Computed values

* rhombohedral Sb2SSeTe (R3m, rhombohedral), freestanding sheet, 3L: PBE+D3(BJ) mean nearest-neighbour (NN) spacing 2.824 Å, distance between the outermost atomic planes 25.92 Å, average interlayer spacing 9.449 Å
* monoclinic Sn3HfS4Se4 (Pm, monoclinic), freestanding sheet, layer count 1: PBE+D3(BJ) mean nearest-neighbour (NN) spacing 2.619 Å, distance between the outermost atomic planes 3.344 Å, lattice parameter a 3.727 Å, b 12.95 Å
* (010)-oriented orthorhombic Ga3As2Sb surface (Imm2, orthorhombic), 6.2 Å thick: DFT (PBEsol) mean nearest-neighbour (NN) spacing 2.487 Å, film thickness measured between the outermost atomic centers 4.583 Å, shortest interatomic distance 2.456 Å
* SnGeSe4 (P2/m), sheet, 4 layers: PBE+D3(BJ) mean nearest-neighbour (NN) spacing 2.616 Å, distance between the outermost atomic planes 20.96 Å, average interlayer spacing 5.939 Å
* (100)-oriented orthorhombic CsO3Cl surface (Pmn2_1, orthorhombic), 6.6 Å thick: DFT (PBE) mean nearest-neighbour (NN) spacing 1.840 Å, film thickness measured between the outermost atomic centers 5.317 Å, shortest interatomic distance 1.503 Å
* (110)-oriented tetragonal copper aluminum ditelluride surface (I-42d, tetragonal), 8.5 Å thick: DFT (PBEsol) mean nearest-neighbour (NN) spacing 2.536 Å, film thickness measured between the outermost atomic centers 7.148 Å, shortest interatomic distance 2.487 Å
* (11-20)-oriented rhombohedral scandium aluminate surface (R3c, rhombohedral), 5.1 Å thick: DFT (PBEsol) mean nearest-neighbour (NN) spacing 1.884 Å, film thickness measured between the outermost atomic centers 4.181 Å, shortest interatomic distance 1.797 Å
* (0001)-oriented rhombohedral trinickel disulfide surface, 9.3 Å thick: DFT (PBEsol) mean nearest-neighbour (NN) spacing 2.193 Å, film thickness measured between the outermost atomic centers 8.200 Å, shortest interatomic distance 2.152 Å
* HfOTe (P3m1), (11-20) surface, 7.1 Å film: DFT (PBEsol) mean nearest-neighbour (NN) spacing 2.212 Å, film thickness measured between the outermost atomic centers 7.460 Å, shortest interatomic distance 1.906 Å
* (010)-oriented monoclinic NiPtGeSi surface (P2_1/m, monoclinic), 7.0 Å thick: DFT (PBEsol) mean nearest-neighbour (NN) spacing 2.304 Å, film thickness measured between the outermost atomic centers 5.485 Å, shortest interatomic distance 2.240 Å
* (100)-oriented monoclinic MnNbGe4 surface (C2/m, monoclinic), 8.4 Å thick: DFT (PBE) mean nearest-neighbour (NN) spacing 2.636 Å, film thickness measured between the outermost atomic centers 6.811 Å, shortest interatomic distance 2.584 Å
* (010)-oriented monoclinic Mg5S3Se2 surface (Cm, monoclinic), 6.1 Å thick: DFT (PBEsol) mean nearest-neighbour (NN) spacing 2.415 Å, film thickness measured between the outermost atomic centers 4.467 Å, shortest interatomic distance 2.363 Å
* bcc Fe (Im-3m), (110) surface, 13.8 Å film: DFT (PBEsol) mean nearest-neighbour (NN) spacing 2.418 Å, film thickness measured between the outermost atomic centers 11.85 Å, shortest interatomic distance 2.417 Å
* (0001)-oriented rhombohedral rhodium(III) sulfide surface (R-3c, rhombohedral), 10.6 Å thick: DFT (PBE) mean nearest-neighbour (NN) spacing 2.297 Å, film thickness measured between the outermost atomic centers 9.241 Å, shortest interatomic distance 2.207 Å
* FeAl (Pm-3m), (110) surface, 10.3 Å film: DFT (PBEsol) mean nearest-neighbour (NN) spacing 2.445 Å, film thickness measured between the outermost atomic centers 8.587 Å, shortest interatomic distance 2.383 Å
* (010)-oriented orthorhombic Al2Ba3Si2 surface (Immm, orthorhombic), 10.2 Å thick: DFT (PBE) mean nearest-neighbour (NN) spacing 2.882 Å, film thickness measured between the outermost atomic centers 8.365 Å, shortest interatomic distance 2.512 Å